With r2SCAN, we obtain for Li3SF (space group No. 167) a volume of 11.5 Å³/atom.